First-principles data

DFT (r2SCAN) predicts that tetragonal ordered Mg₀.₇₅Zn₀.₂₅O in P4/nmm, tetragonal (-2.25% (001) biaxial strain) has a volume of 9.1 Å³/atom.
PBEsol+SOC predicts that tetragonal BaMnAs in P4/nmm, tetragonal (at the lattice parameters of BaMnP) has a magnetic moment of 0.59 μB/atom.
DFT (r2SCAN) gives monoclinic BaPb₂O₃ in C2/c, monoclinic a mean electronic relative permittivity of 5.060 and a long-wavelength refractive index (mean over directions) of 2.249.
hybrid DFT (HSE06) predicts that rhombohedral Rb₃K₃TeS₂Se₃ in R3, rhombohedral (uniaxial [11̄00] strain of -0.75%) has a lowest optical phonon at the zone centre (negative if imaginary) of 41.96 cm⁻¹.
SCAN predicts that tetragonal ordered Sn₀.₂₅Si₀.₂₅Ge₀.₅ in P4̄m2, tetragonal (-1.5% (001) biaxial strain) has an energy relative to the unstrained cell of 4.500 meV/atom and a mean in-plane stress, positive in tension of -1.950 GPa.
rSCAN predicts that tetragonal Mn₂B in I4/mcm, tetragonal has a density of states within about 0.2 eV of the Fermi level of 0.787 states/eV per atom.
r2SCAN+rVV10 predicts that Mn2FeCoNi8 in Fmmm (remark: not the ground state) has a magnetic moment of 1.44 μB/atom.
hybrid DFT (HSE06) predicts that rhombohedral NiSnO₃ in R3̄, rhombohedral (uniaxial [112̄0] strain of -2.25%) has a lattice constant a of 5.252 Å, a lattice constant c of 14.07 Å, a density of 6.793 g/cm³, a mean distance to the nearest neighbour of 2.020 Å, a shortest distance from Ni to its first shell of neighbours of 2.036 Å and a longest distance from Ni to its first shell of neighbours of 2.160 Å.
optB88-vdW gives monoclinic Mg₂Cd₂Zn₂Se₅S in C2, monoclinic a hole mass (harmonic mean over directions) of 0.332 m_e.
rVV10 predicts that monoclinic BeZnI₂Br₂ in C2, monoclinic has an electron effective mass of 0.39 m_e.
DD-RSH-CAM predicts that monoclinic NaTaOCl₄ in C2, monoclinic has a calculated band gap of 5.26 eV.
hybrid DFT (HSE06) predicts that In4GaN5 in R-3m has a lowest optical phonon at the zone centre (negative if imaginary) of 75.27 cm⁻¹.